Within hybrid DFT (HSE06), MgNiO2 [R-3m] is found to have a frequency of the highest optical mode at Γ calculated with the HSE06 hybrid functional, neglecting LO–TO splitting of 573 cm^-1, an integrated molar absorption coefficient of the strongest IR line at the HSE06 level of 1516 km/mol per formula unit, a HSE06 total integrated infrared absorption intensity per unit volume of 63.49 km/mol per Å³, a relative contribution of the most intense peak to the total infrared intensity at the HSE06 level of 65 % and a HSE06 frequency of the most intense IR mode of 399 cm^-1.